{"compound": "Mn6PtNi5", "space_group": "P2/m", "method": "PET-OMat-S (machine-learned potential)", "E_f [eV atom⁻¹]": -0.11}
{"compound": "ordered Sn0.125Si0.875", "space_group": "P-43m, no. 215", "method": "DFT-LDA", "E_f [eV atom⁻¹]": 0.07}
{"compound": "GaY4N5", "space_group": "R3m", "method": "PET-OMat-S (machine-learned potential)", "E_f [eV atom⁻¹]": -1.24}
{"compound": "Mg2Zn3O5", "space_group": "Imm2", "method": "PBE+D3(BJ)", "remark": "doubtful: it includes the strain energy of another functional's geometry", "E_f [eV atom⁻¹]": -1.98}
{"compound": "Hf2CoPt3Si4", "space_group": "C222, no. 21", "method": "r²SCAN+rVV10", "remark": "doubtful: it includes the strain energy of another functional's geometry", "E_f [eV atom⁻¹]": -0.78}
{"compound": "BaZr3O6", "space_group": "P4/mmm, no. 123", "method": "DFT (PBE)", "remark": "doubtful: it includes the strain energy of another functional's geometry", "E_f [eV atom⁻¹]": -2.82}
{"compound": "Al3As2Sb", "space_group": "C222, no. 21", "method": "DFT (PBEsol)", "E_f [eV atom⁻¹]": -0.30}
{"compound": "Ag2Cu2PI", "space_group": "P4mm, no. 99", "method": "r2SCAN meta-GGA", "E_f [eV atom⁻¹]": -0.02}
{"compound": "TaSiC2", "space_group": "P3m1", "method": "DFT (PBEsol)", "E_f [eV atom⁻¹]": 0.01}
{"compound": "ordered Zr0.5Ti0.5Te2", "space_group": "P-3m1, no. 164", "method": "DFT-LDA", "E_f [eV atom⁻¹]": -0.80}
{"compound": "NbMoSe3Te", "space_group": "P3m1, no. 156", "method": "MACE-MPA-0 (machine-learned potential)", "remark": "doubtful: it includes the strain energy of another functional's geometry", "E_f [eV atom⁻¹]": -0.62}
{"compound": "A15 Cr3Pt", "space_group": "Pm-3n, no. 223", "system": "initially P42/mmc", "method": "AM05", "remark": "doubtful: it includes the strain energy of another functional's geometry", "E_f [eV atom⁻¹]": -0.02}